First-principles data

amorphous Al₂O₃ with a crystalline NbTaN₂ metal gate
functional: r²SCAN
remark: a learned potential made the glass
Φm,vac (separated metal slab): 4.888 eV
unrelaxed interfacial separation energy per unit area: 1.042 J m⁻²

Fe3Ga on amorphous HfO2
functional: r²SCAN
remark: a learned potential made the glass
Φm,vac (separated metal slab): 4.398 eV
unrelaxed interfacial separation energy per unit area: 1.138 J m⁻²

crystalline Mo3HfC4 on amorphous Al2O3
functional: r²SCAN
remark: a learned potential made the glass
Φm,vac (separated metal slab): 3.770 eV
unrelaxed interfacial separation energy per unit area: 1.271 J m⁻²

crystalline Sc on amorphous HfO2 with 2 O/nm² between them
functional: r²SCAN
remark: a learned potential made the glass
Φm,vac (separated metal slab): 3.345 eV
unrelaxed interfacial separation energy per unit area: 4.549 J m⁻²

amorphous HfO₂ with a largely disordered Ca₃Ru metal gate, with 4.5 O/nm² at the interface
functional: r²SCAN
remark: a learned potential made the glass
Φm,vac (separated metal slab): 2.866 eV

amorphous ZrO₂ with a crystalline WZrN₂ metal gate, with 2 O/nm² at the interface
functional: r²SCAN
remark: a learned potential made the glass
Φm,vac (separated metal slab): 4.794 eV
unrelaxed interfacial separation energy per unit area: 4.361 J m⁻²

crystalline HfAlN2 on amorphous Al2O3 with 7 O/nm² between them
functional: r²SCAN
remark: a learned potential made the glass
Φm,vac (separated metal slab): 5.831 eV

Ga3Ir on amorphous HfSiO4
functional: r²SCAN
remark: a learned potential made the glass
Φm,vac (separated metal slab): 4.164 eV
unrelaxed interfacial separation energy per unit area: 0.547 J m⁻²